crystal, space group, method, strongest infrared line [cm-1], strongest infrared line's intensity [km/mol], total infrared intensity [km/mol], highest polar longitudinal frequency [cm-1]
Cu2Ba3Rb2Sb2S10, C2/m, r²SCAN+rVV10 and r²SCAN, 316, 649, 3791, 414